Relaxed structures from a DFT study of As on Ga's site at the As core of the Frank partial of vacancy type in GaAs (F-43m)

They can include metastable forms and reference structures, such as a clean host or a free molecule. Learned potentials proposed many of the starting structures, and made any amorphous part.

Carriers that the clean core traps (308 As and 308 Ga atoms, charge +1, net moment 1 μB), relaxed in r2SCAN:
616
Lattice="21.3215 -21.2769 -1.8854 20.0624 21.2769 1.9412 0 0 16.0337" pbc="T T T"
Ga 26.283 -11.038 0.034
As 26.29 -8.582 0.035
Ga 21.7 -7.754 0.05
Ga 28.539 -7.619 0.014
As 33.068 -7.454 0.036
Ga 7.864 -6.646 0.042
As 21.71 -5.309 0.048
As 28.515 -5.21 0.026
As 14.848 -4.957 0.048
Ga 24.011 -4.544 0.04
As 7.911 -4.175 0.03
Ga 30.558 -3.884 0.038
Ga 10.275 -3.635 -0.043
Ga 3.35 -2.956 0.031
As 24.106 -2.11 0.037
Ga 29.546 -1.7 0.037
Ga 26.37 -1.225 0.023
Ga 12.708 -0.667 -0.008
As 3.493 -0.471 0.043
As 19.103 -18.343 0.092
Ga 21.488 -17.578 0.096
As 21.578 -15.116 0.074
Ga 23.933 -14.335 0.065
Ga 16.943 -14.101 0.076
As 23.965 -11.873 0.052
As 16.999 -11.635 0.067
Ga 19.344 -10.949 0.063
Ga 12.43 -10.405 0.074
As 19.378 -8.498 0.057
As 12.445 -7.948 0.083
Ga 14.814 -7.393 0.052
Ga 35.274 -6.262 0.056
Ga 17.197 -4.335 0.055
As 35.28 -3.737 0.052
Ga 37.639 -2.852 0.057
As 17.255 -1.914 0.074
Ga 19.571 -1.174 0.06
As 37.71 -0.356 0.05
As 12.695 1.707 0.609
Ga 9.439 7.599 1.809
As 7.343 6.194 1.949
As 14.095 7.66 1.933
As 9.52 10.049 1.885
Ga 11.683 11.338 1.92
Ga 27.449 -14.283 2.049
As 27.469 -11.785 2.049
Ga 29.683 -10.627 2.035
As 29.761 -8.164 2.042
Ga 25.149 -7.766 2.041
Ga 31.894 -6.787 2.048
As 25.152 -5.316 2.041
Ga 27.412 -4.389 2.028
As 31.89 -4.277 2.044
Ga 13.728 -4.096 2.042
As 4.503 -3.833 2.033
Ga 6.891 -3.168 2.032
As 27.731 -1.958 2.032
As 13.699 -1.686 2.033
Ga 23.001 -1.248 2.045
As 7.168 -0.65 2.021
As 34.067 -0.308 2.042
Ga 4.804 0.319 2.021
Ga 31.876 0.992 2.031
As 22.996 1.179 2.045
Ga 25.303 1.954 2.034
As 4.951 2.821 2.017
As 32.156 3.475 2.022
Ga 7.343 3.619 2.036
Ga 34.541 4.03 2.024
As 25.305 4.361 2.026
Ga 27.65 4.928 2.022
Ga 20.843 5.307 2.032
As 34.65 6.518 2.012
As 27.726 7.362 2.007
As 20.851 7.745 1.998
Ga 30.105 7.864 2.008
Ga 23.165 8.482 2
Ga 16.345 8.589 1.97
As 30.124 10.322 1.999
As 23.189 10.925 1.985
As 16.308 11.028 1.956
Ga 25.529 11.604 1.99
Ga 18.615 11.868 1.968
As 25.561 14.052 1.978
As 18.637 14.323 1.958
Ga 20.977 15.105 1.968
As 21.043 17.564 1.96
As 22.674 -18.407 2.107
Ga 17.935 -17.491 2.095
As 25.112 -15.145 2.074
As 18.06 -15.012 2.08
Ga 20.419 -14.277 2.079
As 20.477 -11.814 2.066
As 13.546 -11.335 2.068
Ga 22.811 -11.044 2.058
Ga 15.898 -10.716 2.07
As 22.84 -8.586 2.052
As 15.922 -8.263 2.068
As 8.96 -7.564 2.054
Ga 18.27 -7.623 2.061
Ga 11.31 -6.963 2.058
As 18.296 -5.185 2.062
As 11.324 -4.475 2.06
Ga 20.611 -4.454 2.054
Ga 34.057 -2.937 2.05
As 20.693 -2.017 2.056
Ga 16.091 -1.083 2.061
Ga 38.949 0.454 2.053
As 16.274 1.307 2.094
Ga 18.541 2.096 2.061
As 18.557 4.525 2.055
Ga 14.001 5.273 2.146
As 11.562 4.795 2.572
As 12.707 1.575 3.28
As 10.838 6.921 3.673
Ga 12.903 8.293 3.916
As 12.892 10.719 3.931
As 15.149 14.251 3.948
As 26.281 -8.58 4.049
As 12.448 -7.933 4.039
Ga 28.512 -7.584 4.035
As 33.076 -7.473 4.049
As 28.501 -5.186 4.04
Ga 24.014 -4.545 4.047
Ga 30.556 -3.882 4.045
Ga 3.351 -2.96 4.029
Ga 29.546 -1.699 4.022
Ga 19.562 -1.166 4.047
Ga 26.372 -1.23 4.045
As 3.499 -0.475 4.002
Ga 1.158 0.397 3.998
As 30.537 0.498 4.04
Ga 35.359 0.513 4.038
As 26.403 1.15 4.047
Ga 15.018 2.124 3.996
As 35.616 3.046 4.033
Ga 3.738 3.655 4.006
As 28.738 4.119 4.045
As 21.922 4.454 4.045
Ga 31.126 4.479 4.039
Ga 24.229 5.194 4.047
As 31.211 6.938 4.018
Ga 33.575 7.481 4.019
As 24.275 7.624 4.005
As 17.442 7.783 3.993
Ga 26.615 8.278 3.99
Ga 19.74 8.589 4.003
As 26.644 10.712 3.988
As 19.75 11.036 3.979
Ga 29.018 11.251 4
Ga 15.134 11.776 3.959
Ga 22.077 11.798 3.986
As 22.12 14.255 3.975
Ga 24.473 14.969 3.984
Ga 17.467 15.13 3.96
As 17.502 17.598 3.951
Ga 19.87 18.4 3.959
As 19.967 20.877 3.95
As 19.105 -18.345 4.104
Ga 21.49 -17.583 4.112
As 21.577 -15.12 4.087
Ga 23.93 -14.34 4.081
Ga 16.942 -14.106 4.082
As 23.957 -11.876 4.066
As 16.999 -11.64 4.071
Ga 26.269 -11.038 4.053
Ga 19.345 -10.95 4.07
Ga 12.437 -10.39 4.057
As 19.38 -8.5 4.064
Ga 21.702 -7.755 4.057
Ga 14.809 -7.359 4.071
Ga 7.859 -6.633 4.058
Ga 35.276 -6.266 4.063
As 21.713 -5.31 4.056
As 14.834 -4.915 4.072
Ga 17.189 -4.323 4.065
As 7.901 -4.157 4.061
As 35.281 -3.739 4.053
Ga 37.638 -2.851 4.066
As 24.108 -2.112 4.051
As 17.245 -1.903 4.054
Ga 12.686 -0.721 4.077
As 37.709 -0.355 4.055
Ga 8.235 0.112 4.147
As 19.568 1.265 4.092
Ga 21.869 2.02 4.05
As 8.527 2.618 4.053
As 15.178 4.511 4.098
Ga 17.444 5.352 4.051
Ga 10.268 -3.631 4.164
Ga 10.982 3.12 4.239
As 10.348 -1.203 4.797
Ga 28.617 1.828 4.801
Ga 9.563 7.307 5.822
As 9.604 9.861 5.85
As 7.344 6.147 5.913
As 13.992 7.52 5.947
Ga 11.687 11.307 5.937
As 27.486 -11.805 6.043
Ga 29.715 -10.673 5.968
As 29.774 -8.195 6.01
Ga 31.892 -6.788 6.045
Ga 27.41 -4.379 6.047
As 31.891 -4.275 6.05
As 4.466 -3.85 6.042
As 27.749 -1.952 6.046
Ga 4.658 0.338 6.034
Ga 31.936 0.871 6.041
As 22.949 1.168 6.05
Ga 25.228 1.914 6.04
As 4.946 2.821 6.008
As 32.154 3.411 6.031
Ga 7.362 3.606 6.031
Ga 34.526 4.021 6.035
As 25.346 4.343 6.032
Ga 27.676 5.063 6.028
Ga 20.812 5.295 6.047
As 34.648 6.509 6.026
As 27.712 7.46 6.014
As 20.859 7.736 6.003
Ga 30.108 7.885 6.016
Ga 16.25 8.516 5.987
Ga 23.172 8.483 6.007
As 30.133 10.339 6.007
As 23.19 10.924 5.992
As 16.282 10.978 5.967
Ga 25.535 11.587 5.998
Ga 18.593 11.843 5.979
As 25.563 14.042 5.991
As 18.627 14.305 5.967
Ga 20.969 15.096 5.975
As 21.041 17.558 5.964
As 22.69 -18.406 6.119
Ga 17.932 -17.49 6.103
As 25.132 -15.147 6.081
As 18.056 -15.011 6.089
Ga 20.415 -14.276 6.087
Ga 27.487 -14.31 6.058
As 20.474 -11.813 6.075
As 13.536 -11.314 6.074
Ga 22.807 -11.041 6.068
Ga 15.895 -10.725 6.072
As 22.838 -8.584 6.062
As 15.922 -8.278 6.063
Ga 25.146 -7.761 6.053
As 8.973 -7.57 6.059
Ga 18.266 -7.627 6.067
Ga 11.357 -7.087 6.069
As 25.152 -5.311 6.052
As 18.291 -5.191 6.065
As 11.408 -4.656 6.07
Ga 20.605 -4.459 6.058
Ga 13.736 -3.985 6.073
Ga 6.831 -3.168 6.062
Ga 34.072 -2.954 6.058
As 20.662 -2.025 6.059
As 13.84 -1.528 6.093
Ga 22.975 -1.259 6.051
Ga 16.198 -1.025 6.07
As 6.916 -0.637 6.083
As 34.127 -0.339 6.051
Ga 38.957 0.451 6.061
As 16.039 1.378 6.111
Ga 18.381 2.114 6.07
As 18.507 4.538 6.077
Ga 13.896 5.072 6.082
As 12.113 3.406 6.356
As 10.378 -1.181 7.326
Ga 28.618 1.83 7.273
As 10.73 6.813 7.874
As 12.877 10.654 7.945
Ga 26.282 -11.039 8.048
Ga 28.536 -7.616 8.026
As 28.513 -5.208 8.039
As 14.843 -4.947 8.048
As 7.914 -4.168 8.045
Ga 10.276 -3.615 7.972
Ga 3.35 -2.957 8.048
Ga 26.369 -1.225 8.038
Ga 8.327 0.197 7.962
Ga 1.156 0.398 8.038
As 30.535 0.499 8.039
As 26.405 1.155 8.033
As 19.566 1.26 8.041
As 35.615 3.043 8.04
Ga 3.766 3.654 8.014
As 28.738 4.124 8.014
As 21.924 4.451 8.044
Ga 31.126 4.481 8.019
Ga 24.229 5.193 8.018
As 31.211 6.94 8.018
Ga 33.571 7.496 8.023
As 24.271 7.622 8.016
As 17.445 7.78 7.989
Ga 12.835 8.193 7.95
Ga 26.611 8.275 8.035
Ga 19.742 8.584 7.997
As 26.639 10.708 8.013
As 19.749 11.031 7.985
Ga 29.011 11.249 8.009
Ga 15.112 11.754 7.964
Ga 22.074 11.792 7.993
As 15.142 14.24 7.956
As 22.11 14.247 7.982
Ga 24.459 14.957 7.988
Ga 17.463 15.126 7.967
As 17.503 17.597 7.958
Ga 19.876 18.401 7.967
As 19.992 20.879 7.959
As 19.104 -18.344 8.109
Ga 21.489 -17.579 8.113
As 21.578 -15.117 8.09
Ga 23.932 -14.336 8.08
Ga 16.943 -14.101 8.092
As 23.964 -11.874 8.068
As 16.999 -11.635 8.08
Ga 19.344 -10.948 8.078
Ga 12.429 -10.402 8.09
As 26.289 -8.582 8.05
As 19.378 -8.498 8.071
As 12.445 -7.945 8.097
Ga 21.699 -7.754 8.065
As 33.071 -7.464 8.055
Ga 14.811 -7.383 8.059
Ga 7.865 -6.64 8.058
Ga 35.274 -6.266 8.073
As 21.71 -5.309 8.062
Ga 24.01 -4.544 8.055
Ga 17.191 -4.326 8.069
Ga 30.557 -3.884 8.053
As 35.281 -3.74 8.07
Ga 37.638 -2.853 8.075
As 24.106 -2.11 8.051
As 17.244 -1.906 8.085
Ga 29.546 -1.7 8.053
Ga 19.561 -1.171 8.074
Ga 12.694 -0.581 8.082
As 3.493 -0.472 8.062
As 37.71 -0.357 8.068
Ga 35.359 0.511 8.063
Ga 21.866 2.018 8.051
As 8.576 2.808 8.057
As 15.099 4.524 8.135
Ga 17.381 5.352 8.085
Ga 14.949 2.122 8.222
Ga 10.732 4.279 8.179
As 12.593 1.748 8.901
Ga 9.477 7.55 9.814
As 9.537 10.012 9.898
Ga 11.687 11.323 9.938
Ga 29.682 -10.624 10.029
As 29.76 -8.163 10.048
Ga 27.411 -4.387 10.043
As 4.502 -3.836 10.049
Ga 6.89 -3.171 10.049
As 27.73 -1.957 10.046
As 13.709 -1.722 10.05
As 7.168 -0.657 10.039
Ga 4.808 0.316 10.04
Ga 31.875 0.992 10.048
Ga 25.304 1.954 10.047
As 4.973 2.818 10.036
As 32.156 3.475 10.039
Ga 7.379 3.611 10.049
Ga 34.54 4.03 10.041
As 25.305 4.361 10.041
Ga 27.65 4.928 10.038
Ga 20.827 5.305 10.046
As 7.358 6.182 9.965
As 34.65 6.518 10.028
As 27.726 7.362 10.023
As 14.093 7.649 9.958
As 20.845 7.743 10.014
Ga 30.104 7.865 10.024
Ga 23.161 8.481 10.016
Ga 16.34 8.582 9.99
As 30.124 10.323 10.014
As 23.188 10.924 10.001
As 16.307 11.023 9.974
Ga 25.528 11.605 10.007
Ga 18.614 11.865 9.985
As 25.562 14.053 9.995
As 18.636 14.32 9.975
Ga 20.976 15.103 9.985
As 21.043 17.563 9.977
As 22.678 -18.407 10.122
Ga 17.935 -17.49 10.111
As 25.111 -15.147 10.087
As 18.059 -15.011 10.096
Ga 20.419 -14.276 10.094
Ga 27.448 -14.286 10.055
As 20.476 -11.813 10.082
As 27.469 -11.786 10.059
As 13.546 -11.335 10.083
Ga 22.81 -11.043 10.073
Ga 15.897 -10.716 10.082
As 22.839 -8.586 10.067
As 15.922 -8.265 10.074
Ga 25.148 -7.766 10.056
As 8.958 -7.567 10.069
Ga 18.269 -7.623 10.075
Ga 11.307 -6.967 10.072
Ga 31.893 -6.787 10.059
As 25.152 -5.316 10.056
As 18.297 -5.186 10.072
As 11.322 -4.481 10.072
Ga 20.611 -4.454 10.068
As 31.89 -4.277 10.058
Ga 13.73 -4.12 10.058
Ga 34.056 -2.937 10.066
As 20.694 -2.018 10.065
Ga 23.001 -1.249 10.059
Ga 16.088 -1.081 10.08
As 34.066 -0.309 10.059
Ga 38.949 0.453 10.07
As 22.996 1.179 10.053
As 16.263 1.311 10.086
Ga 18.531 2.095 10.069
As 18.535 4.524 10.063
Ga 13.983 5.259 10.171
As 11.567 4.734 10.634
As 12.77 1.475 11.418
As 10.841 6.882 11.711
Ga 12.896 8.27 11.939
Ga 28.512 -7.582 12.044
Ga 3.351 -2.961 12.046
Ga 29.545 -1.698 12.037
As 3.5 -0.476 12.019
Ga 1.159 0.396 12.015
Ga 15.07 2.105 12.027
As 35.616 3.046 12.049
Ga 3.745 3.653 12.017
As 31.211 6.938 12.034
Ga 33.574 7.481 12.035
As 24.274 7.623 12.02
As 17.44 7.777 12.013
Ga 26.614 8.277 12.006
Ga 19.738 8.586 12.021
As 12.893 10.702 11.954
As 26.642 10.711 12.004
As 19.748 11.033 11.997
Ga 29.016 11.249 12.016
Ga 15.132 11.769 11.976
Ga 22.076 11.796 12.003
As 15.148 14.246 11.966
As 22.119 14.253 11.991
Ga 24.472 14.967 12
Ga 17.466 15.127 11.977
As 17.502 17.596 11.968
Ga 19.87 18.398 11.976
As 19.967 20.875 11.968
As 19.104 -18.344 12.119
Ga 21.489 -17.582 12.125
As 21.576 -15.119 12.102
Ga 23.929 -14.339 12.093
Ga 16.942 -14.105 12.098
As 23.957 -11.875 12.08
As 16.998 -11.639 12.087
Ga 26.269 -11.037 12.063
Ga 19.344 -10.95 12.086
Ga 12.436 -10.394 12.072
As 26.28 -8.579 12.064
As 19.379 -8.499 12.079
As 12.448 -7.939 12.053
Ga 21.702 -7.755 12.073
As 33.074 -7.468 12.063
Ga 14.814 -7.38 12.085
Ga 7.855 -6.641 12.074
Ga 35.275 -6.264 12.078
As 21.713 -5.31 12.071
As 28.499 -5.185 12.054
As 14.844 -4.944 12.081
Ga 24.015 -4.545 12.063
Ga 17.194 -4.332 12.078
As 7.896 -4.168 12.077
Ga 30.555 -3.88 12.059
As 35.28 -3.738 12.069
Ga 37.638 -2.851 12.082
As 24.108 -2.112 12.066
As 17.259 -1.913 12.06
Ga 19.572 -1.17 12.06
Ga 26.373 -1.23 12.061
Ga 12.702 -0.824 12.112
As 37.708 -0.355 12.072
As 30.536 0.499 12.057
Ga 35.358 0.514 12.055
As 26.402 1.15 12.062
As 19.58 1.261 12.09
Ga 21.877 2.019 12.059
As 8.56 2.6 12.089
As 28.738 4.118 12.061
As 15.175 4.495 12.122
As 21.92 4.453 12.053
Ga 31.125 4.479 12.055
Ga 24.227 5.194 12.06
Ga 17.441 5.346 12.073
Ga 10.264 -3.656 12.179
Ga 8.24 0.1 12.163
Ga 11.043 3.008 12.309
As 10.348 -1.236 12.812
Ga 28.616 1.828 12.817
Ga 9.527 7.348 13.81
As 7.332 6.152 13.925
As 9.589 9.887 13.854
Ga 11.682 11.315 13.948
Ga 29.704 -10.657 13.978
As 29.771 -8.183 14.023
Ga 4.662 0.338 14.049
As 4.947 2.822 14.022
As 32.153 3.412 14.048
Ga 7.364 3.608 14.045
As 25.346 4.342 14.046
Ga 27.675 5.062 14.043
As 34.648 6.51 14.042
As 13.99 7.509 13.979
As 27.711 7.459 14.03
As 20.863 7.736 14.019
Ga 30.107 7.883 14.032
Ga 16.253 8.511 14.009
Ga 23.175 8.483 14.023
As 30.132 10.336 14.023
As 23.19 10.923 14.009
As 16.281 10.974 13.986
Ga 25.534 11.584 14.014
Ga 18.593 11.841 13.997
As 25.56 14.037 14.007
As 18.626 14.304 13.984
Ga 20.968 15.095 13.991
As 21.041 17.558 13.981
As 22.686 -18.406 14.133
Ga 17.933 -17.489 14.12
As 25.127 -15.146 14.096
As 18.056 -15.009 14.106
Ga 20.415 -14.275 14.103
Ga 27.478 -14.303 14.072
As 20.474 -11.812 14.092
As 27.481 -11.8 14.057
As 13.536 -11.315 14.091
Ga 22.808 -11.041 14.085
Ga 15.896 -10.729 14.092
As 22.839 -8.583 14.079
As 15.923 -8.283 14.084
Ga 25.147 -7.761 14.069
As 8.971 -7.576 14.075
Ga 18.268 -7.63 14.084
Ga 11.356 -7.101 14.086
Ga 31.891 -6.78 14.059
As 25.152 -5.311 14.07
As 18.293 -5.195 14.082
As 11.41 -4.672 14.087
Ga 20.607 -4.461 14.076
Ga 27.412 -4.382 14.065
As 31.889 -4.269 14.065
Ga 13.752 -4.047 14.089
As 4.467 -3.85 14.059
Ga 6.833 -3.173 14.081
Ga 34.071 -2.951 14.074
As 20.667 -2.027 14.076
As 27.749 -1.954 14.063
As 13.88 -1.606 14.093
Ga 22.979 -1.259 14.068
Ga 16.225 -1.052 14.083
As 6.922 -0.639 14.103
As 34.126 -0.338 14.067
Ga 38.957 0.452 14.077
Ga 31.935 0.871 14.058
As 22.949 1.168 14.065
As 16.109 1.354 14.111
Ga 25.228 1.913 14.057
Ga 18.432 2.109 14.081
Ga 34.526 4.021 14.052
As 18.524 4.535 14.091
Ga 13.965 5.06 14.146
Ga 20.824 5.296 14.061
As 12.045 3.517 14.521
As 10.373 -1.206 15.336
Ga 28.616 1.83 15.291
As 10.67 6.912 15.874
Ga 8.332 0.204 15.982
Ga 3.758 3.656 16.025
As 28.737 4.124 16.031
Ga 31.126 4.48 16.036
Ga 24.234 5.192 16.035
As 31.21 6.939 16.035
Ga 33.571 7.495 16.04
As 24.273 7.622 16.033
As 17.457 7.786 16.007
Ga 12.83 8.209 15.97
Ga 19.753 8.589 16.014
As 12.871 10.666 15.959
As 26.639 10.706 16.03
As 19.752 11.034 16.002
Ga 29.011 11.245 16.026
Ga 15.111 11.758 15.98
Ga 22.077 11.794 16.01
As 15.141 14.242 15.973
As 22.111 14.248 15.999
Ga 24.46 14.957 16.005
Ga 17.463 15.127 15.984
As 17.503 17.598 15.975
Ga 19.876 18.401 15.983
As 19.992 20.879 15.975
Ga 1.156 0.398 16.053
As 30.534 0.499 16.056
Ga 35.359 0.512 16.08
As 26.403 1.155 16.052
As 19.58 1.257 16.068
Ga 21.877 2.017 16.073
As 8.563 2.841 16.086
As 35.616 3.043 16.056
As 21.931 4.451 16.06
Ga 17.429 5.361 16.107
Ga 26.613 8.273 16.052
Ga 15.07 2.105 16.206
As 15.161 4.512 16.177
Ga 10.623 4.452 16.262
